PBEsol + a Boltzmann size-effect model predicts that CaAg2 (Imma) (averaged over orientations, single crystal with fully diffuse surfaces) (remark: not checked against measurements; its bulk resistivity comes from a calculation that missed its lab check) has a thin-film resistivity at 295 K (5 nm thick) of 22.0 μΩ cm, a thin-film resistivity at 295 K (10 nm thick) of 15.3 μΩ cm, a thin-film resistivity at 295 K (20 nm thick) of 11.5 μΩ cm and a thin-film resistivity at 295 K (50 nm thick) of 9.13 μΩ cm.